First-principles data

* Y2Pt2Bi (P4/mbm), (100) surface, 3.9 Å film: PBEsol DOS near EF (about ±0.2 eV) 0.350 states/eV per atom